Crystal, Space group, Functional, Mass density [g/cm³], Formation energy with respect to competing phases [meV atom⁻¹], Atomization energy per atom [eV atom⁻¹], Total DOS at the Fermi energy [per eV per atom]
Ca5Pt2, C2/c, r²SCAN, 4.82, -5, 3.85, 0.53